First-principles data

With HSE06, we obtain for CaNbRu3Ta in I4/mmm a bulk modulus of 153 GPa.
With r2SCAN, we obtain for a neutral Si-site vacancy (8-fold site) in Rh4Si3Sr in P4/mmm (32-atom supercell) an average outward breathing displacement of the defect's nearest neighbours of -0.006 angstrom and a maximum change in position of a host atom of 0.060 angstrom.
Calculations on a Br dopant on a F site in a sheet of titanium monofluoride (1 in every 18 substituted) with r2SCAN+SOC yield a WF of 4.0 eV.
Calculations on a neutral Sb-site vacancy (next to 2 Al and 2 Ga) in ordered Ga0.5Al0.5Sb in P-4m2 (48-atom cell, μi = μi(pure element)) with PBEsol yield a ΔEf of 3.0 eV.
With r2SCAN+D3(BJ), we obtain for LuO2Rb in P63/mmc a calculated largest gap near EF of 4.029 eV and a calculated energy gap between occupied and unoccupied states of 4.029 eV.
Calculations on the (110) surface of VMnGa in I4mm (12.6 Å film) with PBEsol yield an E_surf of 1.9 J m⁻².
Calculations on an atomically thin sheet of C12Ca in P6/mmm (2 monolayers) with HSE12s yield a calculated E_gap of 0.0 eV. Experiment gives bulk C12Ca (simple cubic) a band gap of 0 eV (a metal, no gap).
With PBEsol, we obtain for a neutral interstitial B atom in InSrZn2 in R3m (32-atom cell, μi = μi(pure element)) a ΔEf of 1.7 eV.
Calculations on CuFe2Hf2 in C2/c with PET-OMat-S (machine-learned potential) yield a Debye temperature (elastic) of 268.1 K.
Calculations on Fe4Rh4Ni5 in P-1 with WC yield an average DOS within approximately ±0.4 eV of the Fermi level of 1.073 states/eV per atom, a near-EF spin polarization of -20.30 % and a highest spin moment of any atom of 2.873 μB.
Calculations on a Ti dopant on a Ta site in gadolinium tantalate in P2/c (dopant: Ti, 25%) with GAM yield a total magnetic moment per cell of 27 μB and a highest spin moment of any atom of 6.765 μB.
With HSE06, we obtain for Ag2CdO4 in I41/a a unit-cell edge length a of 5.904 angstrom, a unit-cell edge length c of 9.981 angstrom, a density of 7.487 g/cc, an average nearest-neighbor distance of 2.044 angstrom and a mean nearest-neighbour (NN) distance of silver for a coordination number of 4 of 1.982 angstrom.
With PBEsol, we obtain for a Cd dopant on an In site (site 1 of 5) in AlAs4In5P2 in P1 (1 in every 15 substituted) a calculated energy gap between occupied and unoccupied states of 0.000 eV.
Calculations on the (110) facet of PdV5 in C2/m (film 11.4 angstroms in thickness) with HSE06 (remark: doubtful: it includes the strain energy of another functional's geometry) yield an E_surf of 2.6 J m⁻².
Calculations on TaMoNiAl in F-43m with r2SCAN yield a cell volume per atom of 15 Å3/atom.
With SOGGA11, we obtain for Hf2TiSnZn2N2 in Amm2 an average DOS within approximately ±0.4 eV of the Fermi level of 0.575 states/eV per atom.
With r2SCAN, we obtain for Mo2S6Te2WZr in Cm (remark: doubtful: it includes the strain energy of another functional's geometry) a mixing energy relative to W3ZrS6Te2 and Mo3ZrS6Te2 in the Imm2 structure of 5.452 meV atom⁻¹.
With HSE06, we obtain for an Al dopant on a B site in BCaNi4 in P6/mmm (1 in every 6 substituted) an average DOS within approximately ±0.4 eV of the Fermi level of 0.371 states/eV per atom.
With HSE12s, we obtain for the (110) surface of Ta8Ir in I4/mmm (13.7 Å film) an average DOS within approximately ±0.2 eV of the Fermi level of 0.765 states/eV per atom.
Calculations on a neutral C interstitial in CaY2Rh9 in C2/m (36-atom cell, from the pure elements) with r2SCAN+D3(BJ)-ATM yield a ΔEf of 1.2 eV.
With B3PW91, we obtain for Cd2Mg3S8Zn3 in Pm a calculated largest gap near EF of 3.296 eV and a calculated energy gap between occupied and unoccupied states of 3.296 eV.
Calculations on the (11-20) facet of GaNTi2 in R3m (film 8.9 angstroms in thickness) with BEEF-vdW yield a WF of 3.5 eV.
Calculations on the (010) facet of Co5FeZr6 in Cmmm (film 13.3 angstroms in thickness) with r2SCAN yield an E_surf of 2.0 J m⁻².
Calculations on Ta8Nb in I4/mmm with PBEsol yield a calculated E_gap of 0.0 eV.